Simulation summary

HSE gives Al3Ga4InSb8 (space group P1) (remark: doubtful: it includes the strain energy of another functional's geometry) an energy of mixing from InGaSb2 and AlGaSb2 in the Cm structure of 2.251 meV/atom.

HSE gives AlGa4In3Sb8 (space group Cm) (remark: doubtful: it includes the strain energy of another functional's geometry) an energy of mixing from InGaSb2 and AlGaSb2 in the Cm structure of 4.151 meV/atom.